According to r²SCAN+rVV10, triclinic C2H6MnO6P2 (space group P-1) has a one-dimensional rms displacement of Mn atoms at 298 K of 0.095 Å, a one-dimensional rms displacement of H atoms at 298 K of 0.176 Å, a one-dimensional rms displacement of C atoms at 298 K of 0.112 Å, a one-dimensional rms displacement of P atoms at 298 K of 0.088 Å and a one-dimensional rms displacement of O atoms at 298 K of 0.117 Å.
At the r²SCAN+U level, trigonal CrInCu2O4 (space group P-3m1) shows a one-dimensional rms displacement of Cu atoms at 298 K of 0.111 Å, a one-dimensional rms displacement of In atoms at 298 K of 0.073 Å, a one-dimensional rms displacement of Cr atoms at 298 K of 0.062 Å and a one-dimensional rms displacement of O atoms at 298 K of 0.075 Å.
At the r2SCAN meta-GGA level, orthorhombic TaInBa4O8 (space group Cmmm) shows a one-dimensional rms displacement of Ba atoms at 298 K of 0.085 Å, a one-dimensional rms displacement of In atoms at 298 K of 0.062 Å, a one-dimensional rms displacement of Ta atoms at 298 K of 0.060 Å and a one-dimensional rms displacement of O atoms at 298 K of 0.101 Å.
According to r2SCAN meta-GGA, cubic Cr4GeSe8 (space group F-43m) has a one-dimensional rms displacement of Cr atoms at 298 K of 0.092 Å, a one-dimensional rms displacement of Ge atoms at 298 K of 0.087 Å and a one-dimensional rms displacement of Se atoms at 298 K of 0.092 Å.
According to r2SCAN meta-GGA, Ru2TiSi (space group Fm-3m) has a one-dimensional rms displacement of Ru atoms at 298 K of 0.049 Å, a one-dimensional rms displacement of Ti atoms at 298 K of 0.054 Å and a one-dimensional rms displacement of Si atoms at 298 K of 0.063 Å.
At the r²SCAN+rVV10 level, Tl2PtBr2Cl4 (space group I4/mmm) shows a one-dimensional rms displacement of Tl atoms at 298 K of 0.193 Å, a one-dimensional rms displacement of Pt atoms at 298 K of 0.109 Å, a one-dimensional rms displacement of Br atoms at 298 K of 0.154 Å and a one-dimensional rms displacement of Cl atoms at 298 K of 0.169 Å.
According to r2SCAN meta-GGA, monoclinic YSeO3F (space group P2_1/c) has a one-dimensional rms displacement of Y atoms at 298 K of 0.074 Å, a one-dimensional rms displacement of Se atoms at 298 K of 0.076 Å, a one-dimensional rms displacement of O atoms at 298 K of 0.099 Å and a one-dimensional rms displacement of F atoms at 298 K of 0.108 Å.
According to r2SCAN meta-GGA, monoclinic KPrSe2O8 (space group P2_1/c) has a one-dimensional rms displacement of K atoms at 298 K of 0.133 Å, a one-dimensional rms displacement of Pr atoms at 298 K of 0.083 Å, a one-dimensional rms displacement of Se atoms at 298 K of 0.087 Å and a one-dimensional rms displacement of O atoms at 298 K of 0.121 Å.
At the r2SCAN meta-GGA level, orthorhombic RhVAs (space group Pnma) shows a one-dimensional rms displacement of V atoms at 298 K of 0.072 Å, a one-dimensional rms displacement of Rh atoms at 298 K of 0.063 Å and a one-dimensional rms displacement of As atoms at 298 K of 0.063 Å.
According to r2SCAN meta-GGA, γ-Y2Si2O7 has a one-dimensional rms displacement of Y atoms at 298 K of 0.070 Å, a one-dimensional rms displacement of Si atoms at 298 K of 0.064 Å and a one-dimensional rms displacement of O atoms at 298 K of 0.091 Å.
At the r²SCAN+rVV10 level, monoclinic ZnSr2SbN (space group P2_1/m) shows a one-dimensional rms displacement of Sr atoms at 298 K of 0.095 Å, a one-dimensional rms displacement of Zn atoms at 298 K of 0.098 Å, a one-dimensional rms displacement of Sb atoms at 298 K of 0.093 Å and a one-dimensional rms displacement of N atoms at 298 K of 0.101 Å.
According to r²SCAN+rVV10, monoclinic In4Se3S2 (space group C2/m) has a one-dimensional rms displacement of In atoms at 298 K of 0.107 Å, a one-dimensional rms displacement of Se atoms at 298 K of 0.101 Å and a one-dimensional rms displacement of S atoms at 298 K of 0.105 Å.
According to r2SCAN meta-GGA, trigonal Pt2Ba5O9 (space group P321) has a one-dimensional rms displacement of Ba atoms at 298 K of 0.094 Å, a one-dimensional rms displacement of Pt atoms at 298 K of 0.066 Å and a one-dimensional rms displacement of O atoms at 298 K of 0.095 Å.
At the r2SCAN meta-GGA level, hexagonal VAlLa3S7 (space group P6_3) shows a one-dimensional rms displacement of La atoms at 298 K of 0.092 Å, a one-dimensional rms displacement of Al atoms at 298 K of 0.091 Å, a one-dimensional rms displacement of V atoms at 298 K of 0.083 Å and a one-dimensional rms displacement of S atoms at 298 K of 0.093 Å.
At the r²SCAN+U level, monoclinic Mn3OF5 (space group C2/m) shows a one-dimensional rms displacement of Mn atoms at 298 K of 0.087 Å, a one-dimensional rms displacement of O atoms at 298 K of 0.098 Å and a one-dimensional rms displacement of F atoms at 298 K of 0.113 Å.
According to r2SCAN meta-GGA, rhombohedral IrBa4O6 (space group R-3c) has a one-dimensional rms displacement of Ba atoms at 298 K of 0.090 Å, a one-dimensional rms displacement of Ir atoms at 298 K of 0.065 Å and a one-dimensional rms displacement of O atoms at 298 K of 0.094 Å.